First-principles data

According to DFT (PBEsol), an iron atom occupying a cobalt lattice site (Fe_Co) in PuCo₂ [Fd3̄m, cubic] (on 1 of 16 sublattice sites) (remark: doubtful) has an average DOS within approximately ±0.4 eV of the Fermi level of 2.234 states/eV per atom, a spin polarization ratio near the Fermi energy of 72.41 %, a net μ_spin per cell of 24.87 μ_B and a maximum local spin moment of 4.488 μ_B.
At the DFT (r2SCAN) level, Hf₃TiIn(001) [Cmcm, orthorhombic] (6.5 Å thick film) shows an average DOS within approximately ±0.2 eV of the Fermi level of 1.079 states/eV per atom.
According to DFT (r2SCAN), Zn substituting for Cu (site 1 of 3) in Ag5Cu3 [P4mm] (1 in 12) has a lattice parameter along the a axis of 2.878 angstrom, a unit cell dimension c of 14.66 angstrom, a mean distance between the dopant and its 13 nearest neighbours of 2.731 angstrom and a ΔV_atom/V_atom of 0.421 %.
According to PBEsol+DMFT, CrAsSe [P2₁3, cubic] has a maximum long-time d-shell magnetic moment in the paramagnetic phase of 3.337 μ_B and a maximum instantaneous local moment of a d shell of 3.545 μ_B.
At the DFT (r2SCAN) level, Na₂Cd₂PSb [Cm, monoclinic] shows a reflectance (589 nm) of 37.40 %, a n at 589 nm of 3.741, an imaginary refractive index (589 nm) of 1.194, a n at 193 nm of 0.887 and an imaginary refractive index (193 nm) of 2.109.
At the r²SCAN+SOC level, a cadmium atom occupying a palladium lattice site (Cd_Pd) (6-fold site) in BaPd₅ [P6/mmm, hexagonal] (on 1 of 30 sublattice sites) (remark: doubtful: it includes the strain energy of another functional's geometry) shows a substitution energy E_sub of -0.8 eV.
At the DFT (PBEsol) level, MgZn₂WN₄(100) [I4̄2m, tetragonal] (7.0 Å thick film) shows an IP of 5.8 eV.
According to PBEsol+DMFT, Si substituting for Bi in MnBiSe2I [C2/m] (25% Si) (remark: not the ground state) has a maximum long-time d-shell magnetic moment in the paramagnetic phase of 4.842 μ_B and a maximum instantaneous local moment of a d shell of 4.858 μ_B.
According to DFT (LDA), BaCuSbSe₃(010) [P2₁/m, monoclinic] (8.2 Å thick film) (remark: doubtful: it includes the strain energy of another functional's geometry) has a surface energy per unit area of 0.5 J/m2.
According to WC, Cs₂MnCl₆(110) [Fm3̄m, cubic] (14.3 Å thick film) has a calculated band gap of 1.3 eV.
At the DFT (PBEsol) level, LiAgGa₂S₄ [I4̄, tetragonal] shows a θ_D from the mean sound velocity of 292.5 K.
At the DFT (r2SCAN) level, Ta₃NbRu₄ [I4/mmm, tetragonal] shows an atomic volume of 16 Å^3/atom.
According to DFT (PBEsol), a sodium atom occupying a tungsten lattice site (Na_W) in scheelite-type barium tungstate (on 1 of 8 sublattice sites) has a net μ_spin per cell of 5 μ_B and a maximum local spin moment of 0.673 μ_B.
According to r²SCAN+SOC, Au substituting for Pd in Ta3Pd2 [I4/mmm] (5.56% Au) has an average DOS within approximately ±0.4 eV of the Fermi level of 0.686 states/eV per atom.
According to MACE-MPA-0+D3(BJ) (machine-learned potential), Ga substituting for Ge in Bi2Ge3O9 [P63/m] (1 in 6) has a substitution energy E_sub of 1.1 eV.
According to DFT (PBEsol), Ge substituting for C in Mo3Al2C [P4132] (1 in 4) has an average DOS within approximately ±0.4 eV of the Fermi level of 0.625 states/eV per atom.
According to hybrid DFT (HSE06), Ba₂MgH₆ [Fm3̄m, cubic] has an atomic volume of 15 Å^3/atom.
At the mTASK level, a free-standing 2D crystal of Hf₂SnS₅Se [Cm, monoclinic] (thickness of 2 layers) shows an IP of 6.7 eV.
At the optPBE-vdW level, the (110) surface of TaNb2W3 [P4/mmm] (9.1 Å film) (remark: doubtful: it includes the strain energy of another functional's geometry) shows a surface energy per unit area of 2.8 J/m2.
At the DFT (r2SCAN) level, VCr₂Pt₈(001) [Immm, orthorhombic] (5.8 Å thick film) shows an average DOS within approximately ±0.2 eV of the Fermi level of 0.738 states/eV per atom, a spin polarization ratio near the Fermi energy of 48.39 % and a maximum local spin moment of 3.398 μ_B.
According to hybrid DFT (HSE06), the (110) surface plane of linzhiite (iron disilicide) (5.7 Å thick film) has a calculated band gap of 0.0 eV. Experiment gives bulk FeSi2 (β, Cmce) a band gap of 0.85 eV (direct, approximate).
According to MACE-MPA-0 (machine-learned potential), FePt₂Ga(100) [I4/mmm, tetragonal] (7.8 Å thick film) has a surface energy per unit area of 1.5 J/m2.
According to DFT (LDA), MgSc₅Ir₄(110) [P4/mmm, tetragonal] (8.9 Å thick film) has an average DOS within approximately ±0.2 eV of the Fermi level of 0.727 states/eV per atom.
According to HISS, a free-standing 2D crystal of SrThBr₆ has a CBM depth below vacuum of 3.5 eV.